MGGAC predicts that a Co substitutional on Li (Co_Li) in LiMgH3 (space group R-3, rhombohedral) (1/8 substitution) has a theoretical largest energy gap near the Fermi level of 2.569 eV and a theoretical electronic gap between occupied and empty levels of 2.569 eV.